First-principles data

PBEsol predicts that single-layer NbOI₂-type NbOFCl with F up and Cl down (in a form with no polar shift, on the polar form's lattice) (remark: not checked against measurements) has an energy relative to the polar form of 11.71 meV per 8-atom cell.